Calculated properties

When the vapor-phase ligand metathesis of Ta(CH3)3Cl2 with AlH3 giving TaH(CH3)2Cl2 and AlH2(CH3) is calculated with ωB97X-D3(BJ), the Ta-H distance (new bond in the first product) is 1.75 Å, the Ta-H Mayer bond order (new bond in the first product) is 0.98, the Hirshfeld charge on the Ta in the first product is 0.63 e, the Al-C distance (new bond in the second product) is 1.95 Å, the Al-C Mayer bond order (new bond in the second product) is 1.07 and the Hirshfeld charge on the Al in the second product is 0.52 e. We ran RPBE//rev-vdW-DF2 on cleavage of a bond to Cl in SiCl2OCH(CH2N(CH3)2)(CH3)* forming SiClOCH(CH2N(CH3)2)(CH3)* and Cl* on NiSi(111) terminated by a mixed Ni/Si layer and found that its activation barrier from the adsorbed reactant is 0.15 eV. When a C substitutional on W in tungstic oxide (WO3) (P21/c) is calculated with DD-RSH-CAM, the highest stable charge is 2 e and the lowest stable charge is -2 e. We ran r²SCAN+rVV10//rev-vdW-DF2 on the reaction Cu(cyclo[CCHCHCHCH])(P(CH3)3)* → Cu(P(CH3)3)* + cyclo[CCHCHCHCH]* on Cu(111) (remark: the same calculation in rev-vdW-DF2 missed its lab check; the top lies below the separated reactants or products) and found that its activation barrier from the adsorbed reactant is 0.81 eV. When gaseous P(OH)3 (name: trihydroxyphosphine) is calculated with ωB97X-D3(BJ), the zero-point energy is 1.189 eV, the lowest harmonic wavenumber is 126 cm-1 and the highest harmonic wavenumber is 3882 cm-1. When the reaction Zn(acnac)* + Hacnac(g) → Zn(acnac)2* + H* (on O) (acnac = 4-iminopent-2-en-2-olate) at a top Zn atom (originally bonded to 3 O) on wurtzite-type ZnO(10-10), clean surface (1.34 nm^2 surface supercell) is calculated with HSE06-D3(BJ)//r²SCAN+rVV10 (remark: not checked against measurements; a state may be metastable; crowded by its periodic images), the reaction energy of the ligand's uptake is -1.95 eV. When the aqueous equilibrium [Pt(H2O)4]²⁺ + C5H7O2⁻ ⇌ [Pt(C5H7O2)(H2O)2]⁺ + 2 H2O (ligand, in any protonation state: acetylacetonate) is calculated with ωB97M-V/SMD//B3LYP-D4 with 12 explicit outer waters plus a DLPNO-CCSD(T) correction found without them (remark: the same calculation in ωB97M-V/SMD missed its lab check; the method's mean absolute error on like measurements is 2.3 log units), the log10 of the binding constant at 25 °C is 15.7. We ran harmonic transition-state theory on RPBE//rev-vdW-DF2 on CCHCHO* → CHCHC* + O* on Ir(111) and found that its log10 of the forward rate constant in s⁻¹ (200 °C) is -4.5, its log10 of the forward rate constant in s⁻¹ (300 °C) is -1.5, its log10 of the forward rate constant in s⁻¹ (400 °C) is 0.7 and its log10 of the backward rate constant in s⁻¹ (300 °C, per site at unit coverages) is 2.3.